CsI (Fm-3m), -1.5% biaxial strain in the (001) plane by PBE+D3(BJ) => lowest zone-centre optic mode frequency (negative when imaginary) 62.09 cm^-1
α-titanium (P63/mmc), (0001) in-plane biaxial strain of -2.4%, no out-of-plane cell relaxation by EAM (force field) => lowest zone-centre optic mode frequency (negative when imaginary) 119.5 cm^-1
ordered Ge0.75Si0.25 (C2/m) by GFN1-xTB (tight binding) => lowest zone-centre optic mode frequency (negative when imaginary) 67.36 cm^-1
epsilon-iron monosilicide (P213) by GGA-PBE => lowest zone-centre optic mode frequency (negative when imaginary) 206.9 cm^-1
Ag2PdO2 (Immm), under 8 GPa by WC => lowest zone-centre optic mode frequency (negative when imaginary) 38.21 cm^-1
Pb2HfTiO6 (Pmm2), +0.8% biaxial strain in the (001) plane by GGA-PBE => lowest zone-centre optic mode frequency (negative when imaginary) -87.48 cm^-1, ⟨ε_∞⟩ 6.337, polarization-averaged long-wavelength refractive index 2.517
Sr2TiNbO6 (P4/mmm) by MACE-MPA-0 (machine-learned potential) => lowest zone-centre optic mode frequency (negative when imaginary) 72.75 cm^-1
CsPbCl3 (R3m) by SevenNet-l3i5 (machine-learned potential) => lowest zone-centre optic mode frequency (negative when imaginary) 21.44 cm^-1
Mn6InGaC2 (P4/mmm) by MACE-MPA-0 (machine-learned potential) => lowest zone-centre optic mode frequency (negative when imaginary) 105.8 cm^-1
GeCPb6 (Cm) by PET-OMat-S (machine-learned potential) => lowest zone-centre optic mode frequency (negative when imaginary) 24.37 cm^-1
La2Au4CdGe (R-3m) by SevenNet-l3i5 (machine-learned potential) (remark: doubtful: it relaxed to a cell whose proportions differ from the given one's by over 8%) => lowest zone-centre optic mode frequency (negative when imaginary) 34.59 cm^-1
HgGa2S4 (P-42m) by PET-OMAD-S+D3(BJ) (machine-learned potential) => lowest zone-centre optic mode frequency (negative when imaginary) 51.98 cm^-1